Relaxed structures from a DFT study of Na on Cd's site at the Te core of the Frank partial of interstitial type in CdTe (F-43m)

They can include metastable forms and reference structures, such as a clean host or a free molecule. Learned potentials proposed many of the starting structures, and made any amorphous part.

The defect in the dipole's cell (Cd311NaTe312, charge +1), relaxed in r2SCAN:
624
Lattice="24.1519 -24.6526 0.0031 23.9229 24.6526 -0.1369 0 0 18.5481" pbc="T T T"
Cd 41.645 2.283 -0.1
Te 33.553 3.316 -0.064
Cd 35.861 5.052 -0.061
Te 19.875 7.142 -0.05
Te 28.055 7.09 -0.081
Cd 22.605 8.016 -0.068
Cd 30.732 8.104 -0.107
Te 22.674 10.864 -0.088
Cd 25.37 11.789 -0.104
Cd 17.409 12.182 -0.068
Te 27.926 -15.618 -0.027
Cd 30.615 -14.769 -0.016
Te 14.683 -12.522 0.003
Te 30.632 -11.954 -0.021
Te 22.635 -11.825 -0.027
Cd 33.402 -11.355 -0.02
Cd 25.305 -10.853 -0.028
Te 9.492 -9.49 0.002
Te 33.36 -8.503 -0.022
Cd 12.039 -8.194 0.019
Te 25.345 -8.012 -0.028
Cd 36.137 -7.951 -0.012
Cd 19.952 -7.189 -0.025
Cd 28.05 -7.113 -0.026
Te 36.084 -5.075 0.027
Te 20.007 -4.323 -0.044
Te 28.112 -4.263 -0.024
Cd 30.854 -3.431 -0.016
Cd 22.681 -3.312 -0.03
Te 30.872 -0.545 0.01
Cd 33.599 0.351 -0.013
Cd 25.403 0.465 -0.039
Te 17.053 3.341 0.043
Te 25.335 3.316 -0.045
Cd 28.059 4.234 -0.049
Cd 19.8 4.269 -0.02
Te 11.858 8.514 0.032
Cd 14.694 8.765 -0.023
Te 14.631 11.628 -0.034
Te 12.166 -5.354 0.069
Cd 17.257 0.394 0.141
Cd 14.647 -3.93 0.155
Cd 11.816 5.753 0.254
Te 14.776 -1.02 0.882
Cd 37.735 1.989 1.075
Na 12.471 0.891 1.69
Cd 40.494 -1.372 2.013
Te 8.041 1.501 2.029
Te 43.113 -2.344 2.111
Cd 45.488 2.397 2.13
Cd 24.11 23.222 2.142
Te 40.234 -5.813 2.186
Cd 42.984 -5.15 2.169
Te 10.784 -1.745 2.228
Cd 8.012 -1.334 2.248
Te 40.341 1.412 2.21
Cd 5.349 2.398 2.188
Te 12.893 4.094 2.232
Te 37.401 4.521 2.237
Cd 39.958 5.774 2.152
Te 32.11 7.181 2.213
Cd 26.689 8.024 2.239
Cd 34.564 8.68 2.161
Te 26.731 10.871 2.216
Te 34.684 11.528 2.182
Cd 21.371 11.862 2.233
Cd 29.398 11.886 2.201
Te 21.402 14.696 2.205
Te 29.443 14.74 2.186
Cd 24.092 15.597 2.193
Cd 32.023 15.947 2.188
Cd 16.081 16.025 2.223
Te 24.089 18.429 2.167
Cd 26.739 19.407 2.169
Te 24.198 -23.259 2.269
Te 21.383 -19.439 2.293
Te 29.194 -19.446 2.272
Cd 24.005 -18.42 2.287
Te 16.009 -16.06 2.31
Te 31.926 -15.763 2.291
Te 23.958 -15.594 2.291
Cd 18.605 -14.895 2.297
Cd 26.614 -14.635 2.287
Te 34.688 -12.375 2.321
Te 18.647 -12.058 2.301
Cd 13.285 -11.774 2.331
Te 26.634 -11.806 2.293
Cd 21.266 -10.935 2.295
Cd 29.335 -10.936 2.295
Te 37.424 -9.06 2.301
Te 21.321 -8.085 2.297
Te 29.367 -8.102 2.296
Cd 15.989 -7.709 2.308
Cd 32.12 -7.367 2.292
Cd 23.993 -7.085 2.295
Te 8.155 -5.871 2.303
Te 16.189 -4.85 2.305
Cd 10.692 -4.588 2.343
Te 32.147 -4.5 2.304
Te 24.045 -4.234 2.293
Cd 18.69 -3.424 2.306
Cd 26.755 -3.316 2.299
Te 2.827 -2.409 2.301
Te 34.901 -0.884 2.349
Te 18.806 -0.541 2.311
Te 26.772 -0.461 2.298
Cd 29.499 0.434 2.327
Cd 21.454 0.519 2.297
Te 29.452 3.299 2.273
Te 21.222 3.359 2.296
Cd 23.96 4.251 2.282
Cd 32.15 4.278 2.25
Cd 15.705 4.602 2.292
Cd 7.686 6.088 2.282
Te 23.98 7.096 2.254
Te 15.842 7.501 2.287
Cd 18.602 8.218 2.271
Te 18.64 11.07 2.252
Cd 13.34 12.732 2.287
Te 13.418 -8.931 2.356
Cd 34.929 -3.822 2.362
Cd 10.541 9.455 2.38
Te 14.728 -0.985 3.692
Cd 37.074 0.026 4.006
Te 39.051 -2.048 4.342
Cd 14.669 -3.874 4.447
Cd 44.378 -1.414 4.44
Cd 25.487 -22.238 4.544
Cd 38.913 -4.834 4.505
Cd 17.228 0.402 4.47
Te 3.985 1.436 4.481
Te 44.282 1.394 4.457
Cd 8.964 2.322 4.544
Te 41.383 5.083 4.481
Cd 11.761 5.419 4.479
Te 35.964 7.915 4.479
Cd 30.736 8.11 4.533
Cd 38.492 9.269 4.497
Te 30.77 10.985 4.519
Cd 25.374 11.793 4.535
Cd 33.3 12.332 4.503
Te 25.415 14.636 4.512
Te 17.363 14.985 4.542
Cd 28.076 15.626 4.505
Cd 20.107 15.697 4.522
Te 20.116 18.516 4.489
Te 28.074 18.467 4.485
Cd 22.796 19.409 4.488
Te 22.853 22.238 4.459
Te 25.294 -19.413 4.598
Cd 20.07 -18.515 4.617
Cd 27.927 -18.442 4.595
Te 20 -15.701 4.62
Te 27.92 -15.624 4.6
Cd 30.603 -14.769 4.589
Cd 22.632 -14.654 4.614
Te 14.697 -12.539 4.639
Te 30.63 -11.953 4.61
Te 22.633 -11.821 4.619
Cd 17.261 -11.272 4.639
Cd 33.392 -11.32 4.635
Cd 25.305 -10.851 4.614
Te 9.512 -9.472 4.638
Te 33.359 -8.479 4.619
Te 25.346 -8.011 4.619
Cd 36.14 -7.946 4.624
Cd 19.958 -7.196 4.624
Cd 28.052 -7.111 4.618
Cd 6.75 -5.083 4.614
Te 20.021 -4.332 4.64
Te 28.111 -4.261 4.623
Cd 30.855 -3.433 4.624
Cd 22.691 -3.313 4.622
Te 6.774 -2.257 4.604
Cd 4.094 -1.383 4.607
Te 22.709 -0.456 4.649
Cd 33.596 0.352 4.63
Cd 25.419 0.467 4.637
Cd 41.629 2.283 4.56
Te 25.344 3.318 4.603
Te 33.552 3.317 4.574
Te 17.01 3.357 4.577
Cd 28.066 4.238 4.594
Cd 19.767 4.265 4.6
Te 8.966 5.121 4.598
Cd 35.858 5.057 4.576
Te 19.875 7.141 4.589
Te 28.059 7.094 4.558
Cd 22.605 8.015 4.576
Te 11.844 8.266 4.625
Cd 14.645 8.729 4.596
Te 22.679 10.864 4.551
Te 14.594 11.588 4.606
Cd 17.374 12.155 4.568
Te 17.374 -8.422 4.652
Cd 12.024 -8.076 4.655
Te 12.122 -5.22 4.688
Te 36.087 -5.07 4.666
Te 30.87 -0.546 4.655
Cd 11.145 -1.175 4.863
Te 11.718 1.65 5.007
Cd 37.718 1.994 5.682
Cd 40.486 -1.372 6.66
Te 40.229 -5.814 6.823
Cd 42.978 -5.151 6.81
Te 16.009 -4.62 6.835
Te 43.104 -2.345 6.759
Te 7.663 1.369 6.808
Cd 45.548 2.392 6.757
Cd 39.949 5.777 6.796
Cd 34.567 8.686 6.8
Te 34.694 11.536 6.817
Cd 29.395 11.881 6.837
Te 21.401 14.692 6.84
Te 29.444 14.736 6.823
Cd 24.093 15.593 6.83
Cd 32.022 15.951 6.815
Te 24.101 18.426 6.803
Cd 26.752 19.407 6.803
Cd 24.122 23.24 6.765
Te 24.269 -23.24 6.885
Te 21.39 -19.444 6.931
Te 29.205 -19.412 6.919
Cd 24.008 -18.424 6.917
Te 31.913 -15.729 6.911
Te 23.967 -15.598 6.929
Cd 18.602 -14.899 6.944
Cd 26.626 -14.642 6.926
Te 34.694 -12.416 6.927
Te 26.635 -11.812 6.932
Cd 13.292 -11.744 6.941
Cd 21.269 -10.929 6.943
Cd 29.336 -10.944 6.931
Te 37.421 -9.062 6.936
Te 13.438 -8.895 6.945
Te 29.37 -8.107 6.936
Cd 15.942 -7.493 6.91
Cd 32.12 -7.36 6.941
Cd 23.989 -7.085 6.941
Te 8.157 -5.867 6.94
Te 32.15 -4.494 6.946
Cd 18.587 -3.368 6.905
Cd 26.748 -3.321 6.946
Te 2.838 -2.406 6.911
Te 18.504 -0.486 6.871
Cd 21.217 0.476 6.905
Te 40.309 1.409 6.856
Cd 5.053 2.433 6.875
Te 21.172 3.336 6.92
Te 29.454 3.298 6.916
Cd 23.917 4.224 6.912
Cd 32.152 4.28 6.89
Te 37.395 4.516 6.874
Cd 7.71 6.136 6.908
Te 23.972 7.075 6.891
Te 32.112 7.184 6.852
Te 15.814 7.471 6.922
Cd 26.68 8.013 6.875
Cd 18.589 8.209 6.906
Cd 10.546 9.395 6.911
Te 26.729 10.862 6.853
Te 18.631 11.061 6.886
Cd 21.365 11.855 6.867
Cd 13.337 12.732 6.928
Cd 16.078 16.024 6.859
Te 16.004 -16.057 6.957
Te 18.654 -12.063 6.961
Te 21.317 -8.08 6.954
Te 24.038 -4.235 6.953
Cd 34.933 -3.814 7.001
Cd 8.054 -1.445 6.982
Te 34.911 -0.874 6.988
Te 26.776 -0.467 6.964
Cd 29.501 0.434 6.975
Cd 15.935 4.53 6.971
Cd 10.688 -4.57 7.07
Te 12.989 4.667 7.098
Te 10.78 -1.777 7.475
Te 12.013 2.097 7.702
Cd 37.071 0.038 8.668
Te 14.55 -0.889 8.815
Cd 9.18 2.506 8.821
Te 39.038 -2.052 8.983
Cd 38.911 -4.839 9.144
Cd 44.399 -1.416 9.075
Te 44.297 1.393 9.069
Te 41.39 5.083 9.114
Te 35.968 7.922 9.117
Cd 38.484 9.306 9.133
Cd 33.295 12.32 9.136
Te 25.413 14.63 9.149
Cd 28.074 15.618 9.142
Te 20.131 18.528 9.124
Te 28.069 18.456 9.126
Cd 22.811 19.418 9.12
Te 22.879 22.246 9.089
Cd 25.438 -22.231 9.242
Te 25.288 -19.408 9.238
Cd 27.921 -18.437 9.238
Te 27.931 -15.621 9.244
Cd 30.62 -14.772 9.247
Cd 22.635 -14.657 9.249
Te 30.636 -11.957 9.247
Cd 33.405 -11.357 9.248
Te 33.362 -8.506 9.249
Te 17.32 -8.345 9.236
Te 19.937 -4.286 9.247
Cd 14.653 -3.737 9.161
Cd 4.039 -1.401 9.249
Te 22.602 -0.449 9.24
Cd 17.067 0.337 9.242
Te 3.921 1.417 9.224
Cd 41.644 2.284 9.177
Te 25.317 3.307 9.234
Te 33.553 3.318 9.214
Cd 28.044 4.226 9.228
Cd 19.766 4.26 9.248
Cd 35.859 5.059 9.214
Te 9.053 5.245 9.217
Te 19.872 7.137 9.222
Te 28.05 7.084 9.195
Cd 22.601 8.012 9.206
Cd 30.727 8.101 9.169
Te 22.676 10.861 9.186
Te 30.765 10.977 9.155
Te 14.635 11.632 9.239
Cd 25.371 11.788 9.171
Cd 17.413 12.185 9.208
Te 17.382 15.011 9.178
Cd 20.127 15.712 9.159
Cd 20.076 -18.512 9.254
Te 20.003 -15.698 9.264
Te 14.679 -12.498 9.272
Te 22.637 -11.823 9.262
Cd 17.233 -11.203 9.252
Cd 25.307 -10.853 9.253
Te 9.504 -9.489 9.267
Cd 12.048 -8.176 9.284
Te 25.344 -8.013 9.26
Cd 36.138 -7.952 9.262
Cd 19.92 -7.153 9.253
Cd 28.049 -7.115 9.255
Te 12.227 -5.339 9.307
Cd 6.758 -5.133 9.279
Te 36.085 -5.076 9.301
Te 28.109 -4.266 9.266
Cd 30.852 -3.434 9.264
Cd 22.627 -3.307 9.251
Te 6.702 -2.309 9.287
Te 30.869 -0.548 9.299
Cd 33.595 0.353 9.268
Cd 25.334 0.454 9.257
Te 17.032 3.332 9.3
Te 11.859 8.535 9.296
Cd 14.697 8.767 9.254
Cd 11.82 5.781 9.56
Cd 37.734 1.994 10.35
Cd 40.488 -1.371 11.288
Te 8.044 1.54 11.284
Cd 42.983 -5.149 11.444
Te 43.107 -2.343 11.386
Cd 13.671 -1.001 11.363
Cd 45.488 2.392 11.404
Cd 39.958 5.788 11.425
Cd 34.561 8.685 11.435
Te 24.103 18.431 11.443
Cd 26.755 19.407 11.447
Cd 24.126 23.221 11.421
Te 24.199 -23.262 11.54
Te 40.234 -5.812 11.46
Te 15.987 -4.654 11.521
Cd 8.03 -1.255 11.517
Te 40.339 1.413 11.485
Cd 5.342 2.392 11.451
Te 29.441 3.293 11.549
Te 12.866 4.091 11.499
Cd 32.141 4.275 11.525
Te 37.403 4.528 11.51
Cd 15.653 4.596 11.537
Te 5.047 5.203 11.541
Cd 7.689 6.095 11.548
Te 23.966 7.077 11.528
Te 32.108 7.18 11.488
Cd 26.675 8.013 11.512
Cd 18.601 8.219 11.541
Te 26.73 10.863 11.49
Te 18.645 11.073 11.526
Te 34.687 11.535 11.457
Cd 21.376 11.863 11.507
Cd 29.397 11.884 11.473
Te 21.408 14.698 11.479
Te 29.454 14.74 11.459
Cd 24.099 15.599 11.468
Cd 32.038 15.946 11.456
Cd 16.084 16.027 11.497
Te 21.39 -19.444 11.568
Cd 24.012 -18.425 11.561
Te 16.008 -16.044 11.582
Te 31.928 -15.755 11.558
Te 23.967 -15.6 11.566
Cd 18.595 -14.858 11.573
Cd 26.623 -14.64 11.56
Te 34.691 -12.366 11.593
Te 18.628 -12.017 11.577
Te 26.642 -11.812 11.568
Cd 13.284 -11.748 11.602
Cd 21.255 -10.913 11.57
Cd 29.343 -10.943 11.566
Te 37.427 -9.058 11.575
Te 13.421 -8.902 11.627
Te 21.292 -8.061 11.573
Te 29.373 -8.109 11.569
Cd 15.932 -7.521 11.557
Cd 32.124 -7.373 11.566
Cd 23.972 -7.079 11.571
Te 8.219 -5.872 11.576
Cd 10.784 -4.61 11.611
Te 32.151 -4.505 11.578
Te 24.007 -4.227 11.571
Cd 34.932 -3.825 11.636
Cd 18.552 -3.386 11.577
Cd 26.724 -3.322 11.575
Te 2.844 -2.409 11.588
Te 10.865 -1.762 11.624
Te 34.904 -0.887 11.622
Te 18.504 -0.498 11.573
Te 26.734 -0.467 11.579
Cd 29.468 0.428 11.604
Cd 21.216 0.473 11.565
Te 21.176 3.334 11.565
Cd 23.918 4.227 11.554
Te 15.845 7.504 11.559
Cd 10.543 9.465 11.649
Cd 13.345 12.734 11.56
Cd 37.074 0.028 13.279
Te 39.047 -2.048 13.617
Cd 44.376 -1.414 13.713
Te 3.986 1.427 13.748
Te 44.281 1.394 13.732
Cd 11.784 5.465 13.707
Te 22.851 22.239 13.729
Cd 25.488 -22.245 13.816
Cd 38.913 -4.834 13.779
Cd 41.629 2.286 13.832
Cd 8.944 2.375 13.796
Te 33.553 3.317 13.845
Cd 35.858 5.062 13.846
Te 41.384 5.086 13.751
Te 28.049 7.083 13.831
Te 35.966 7.921 13.751
Cd 22.602 8.012 13.848
Cd 30.726 8.102 13.806
Cd 38.491 9.287 13.767
Te 22.682 10.862 13.824
Te 30.764 10.978 13.793
Cd 25.377 11.795 13.808
Cd 17.38 12.159 13.84
Cd 33.295 12.32 13.78
Te 25.426 14.639 13.785
Te 17.368 14.989 13.816
Cd 28.088 15.634 13.777
Cd 20.112 15.7 13.795
Te 20.12 18.518 13.762
Te 28.107 18.476 13.756
Cd 22.8 19.41 13.759
Te 25.3 -19.419 13.872
Cd 20.071 -18.512 13.884
Cd 27.932 -18.445 13.866
Te 20.002 -15.697 13.879
Te 27.927 -15.627 13.875
Cd 30.61 -14.77 13.86
Cd 22.635 -14.653 13.882
Te 14.696 -12.518 13.909
Te 30.634 -11.954 13.885
Te 22.635 -11.82 13.881
Cd 33.396 -11.321 13.911
Cd 17.234 -11.186 13.899
Cd 25.306 -10.853 13.883
Te 9.501 -9.485 13.92
Te 33.362 -8.481 13.895
Te 17.306 -8.326 13.904
Cd 12.019 -8.12 13.946
Te 25.344 -8.013 13.881
Cd 36.143 -7.948 13.898
Cd 19.917 -7.161 13.894
Cd 28.051 -7.117 13.887
Cd 6.795 -5.087 13.877
Te 36.089 -5.072 13.94
Te 19.936 -4.293 13.899
Te 28.108 -4.267 13.885
Cd 14.662 -3.894 13.906
Cd 30.852 -3.438 13.892
Cd 22.626 -3.308 13.89
Te 6.85 -2.254 13.871
Cd 4.156 -1.391 13.877
Te 30.868 -0.551 13.917
Te 22.596 -0.45 13.897
Cd 17.091 0.427 13.886
Cd 33.593 0.351 13.898
Cd 25.33 0.452 13.895
Te 25.319 3.305 13.872
Te 16.985 3.371 13.853
Cd 28.045 4.226 13.866
Cd 19.747 4.262 13.87
Te 8.975 5.171 13.874
Te 19.871 7.138 13.863
Te 11.846 8.302 13.906
Cd 14.651 8.735 13.862
Te 14.601 11.596 13.88
Te 12.131 -5.273 14.001
Te 14.569 -1.035 13.96
Cd 11.488 -1.093 14.249
Te 11.693 1.769 14.162
Cd 37.719 1.998 14.951
Cd 40.485 -1.372 15.933
Te 43.103 -2.345 16.031
Te 7.644 1.375 16.043
Cd 45.551 2.392 16.029
Cd 24.128 23.242 16.027
Te 40.23 -5.814 16.097
Cd 42.978 -5.15 16.082
Te 40.309 1.41 16.128
Cd 5.033 2.434 16.144
Te 37.396 4.519 16.143
Cd 39.95 5.779 16.064
Te 32.111 7.181 16.123
Cd 26.678 8.013 16.149
Cd 34.566 8.682 16.074
Te 26.729 10.863 16.127
Te 34.693 11.531 16.094
Cd 21.367 11.856 16.138
Cd 29.395 11.886 16.11
Te 21.404 14.692 16.112
Te 29.449 14.742 16.099
Cd 24.095 15.594 16.099
Cd 16.079 16.025 16.132
Cd 32.025 15.968 16.095
Te 24.106 18.428 16.072
Cd 26.758 19.41 16.064
Te 24.273 -23.239 16.162
Te 21.39 -19.444 16.198
Te 29.202 -19.41 16.196
Cd 24.009 -18.425 16.186
Te 16.004 -16.055 16.223
Te 31.911 -15.714 16.195
Te 23.968 -15.599 16.197
Cd 18.599 -14.892 16.196
Cd 26.628 -14.643 16.196
Te 34.696 -12.411 16.209
Te 18.648 -12.055 16.19
Cd 13.295 -11.759 16.225
Te 26.636 -11.813 16.202
Cd 21.266 -10.929 16.202
Cd 29.338 -10.946 16.205
Te 37.422 -9.06 16.212
Te 13.443 -8.911 16.242
Te 21.312 -8.08 16.195
Te 29.37 -8.109 16.206
Cd 15.941 -7.497 16.249
Cd 32.12 -7.361 16.214
Cd 23.986 -7.086 16.199
Te 8.177 -5.847 16.226
Te 32.151 -4.495 16.215
Te 24.034 -4.236 16.19
Cd 18.573 -3.381 16.23
Cd 26.745 -3.323 16.203
Te 2.846 -2.403 16.161
Te 18.459 -0.491 16.25
Te 26.771 -0.469 16.192
Cd 29.497 0.432 16.231
Cd 21.19 0.472 16.217
Te 21.164 3.332 16.192
Te 29.452 3.296 16.182
Cd 23.914 4.221 16.188
Cd 32.15 4.278 16.16
Cd 15.937 4.531 16.244
Cd 7.702 6.153 16.177
Te 23.97 7.073 16.165
Te 15.812 7.472 16.198
Cd 18.589 8.209 16.178
Cd 10.546 9.401 16.199
Te 18.632 11.062 16.16
Cd 13.339 12.734 16.201
Te 15.99 -4.62 16.299
Cd 10.707 -4.518 16.336
Cd 34.933 -3.815 16.273
Cd 8.104 -1.425 16.266
Te 34.914 -0.875 16.256
Te 13 4.667 16.369
Te 10.822 -1.727 16.811
Te 11.946 2.107 16.881
Cd 37.074 0.036 17.937
Cd 9.075 2.518 18.093
Te 39.04 -2.053 18.257
Cd 44.4 -1.415 18.345
Te 44.299 1.395 18.342
Cd 38.91 -4.839 18.418
Te 41.389 5.082 18.384
Te 35.967 7.913 18.39
Cd 38.487 9.285 18.408
Te 30.764 10.979 18.429
Cd 33.293 12.319 18.41
Te 25.408 14.631 18.422
Cd 28.069 15.618 18.414
Cd 20.126 15.71 18.431
Te 20.13 18.527 18.395
Te 28.052 18.456 18.396
Cd 22.811 19.418 18.387
Te 22.88 22.247 18.351
Cd 25.438 -22.227 18.521
Te 25.282 -19.404 18.513
Cd 20.075 -18.513 18.519
Cd 27.915 -18.434 18.512
Te 20 -15.699 18.519
Cd 22.633 -14.659 18.515
Cd 17.254 -11.273 18.516
Te 17.369 -8.421 18.508
Cd 6.73 -5.111 18.535
Te 6.675 -2.293 18.528
Cd 4.016 -1.393 18.509
Te 22.686 -0.453 18.48
Te 3.923 1.426 18.507
Te 9.045 5.25 18.492
Te 17.38 15.009 18.452
